First-principles data

r2SCAN+rVV10 run on amorphous HfO2 with 6.7 OH per 100 Å² of surface, reaction OctPO3H2* → OctPO3H2 at a full inhibitor layer of octylphosphonic acid (bound by OctPO3H2 + OH* → PC8H17O3* + H* + H2O; 5.0 per nm²), in-plane cell area 1.19 nm² (remark: this method missed its lab check on layers' densities and losses; from a constrained structure, not a true saddle; one patch of a glass that a learned potential made) finished: activation energy = 0.48 eV
rev-vdW-DF2//r2SCAN+rVV10 run on TiN(100) (clean surface), reaction C12H28NSi* + H2 → SiMe2(nOct)(NMe2) + H* at a full inhibitor layer of (dimethylamino)dimethyl(octyl)silane (bound by SiMe2(nOct)(NMe2) → SiC12H28N* + ½ H2; 1.1 per nm²), in-plane cell area 1.78 nm² (remark: r2SCAN+rVV10 missed its lab check on layers' densities and losses; crowded by its periodic images; the reference surface relaxed to a lower form) finished: energy barrier with respect to the adsorbed state = 0.66 eV, transition-state energy relative to the separated reactants = 0.64 eV